non-crystalline InGaZnO4 formed by cooling at 3 kelvin per picosecond, O atom (bonded to 1 In, 1 Ga and 2 Zn; to 1 In, 1 Ga and 1 Zn without the defect; 3.80 Å from the defect) at interstitial H (charge +1; as a hydroxyl; nearest metals In at 2.6 Å, Zn at 2.6 Å, In at 2.6 Å, Ga at 2.7 Å and Zn at 2.9 Å)
functional: r2SCAN
remark: not checked against measurements; a learned potential made the glass; includes a lasting rearrangement of the glass; without the cell's charged background, about 0.2 eV higher per unit of positive charge; with the core hole its sign may differ
initial-state O 1s binding-energy shift (relative to its element's mean in the defect-free film): 0.21 eV
initial-state O 1s binding-energy shift (relative to the same atom without the defect): 0.22 eV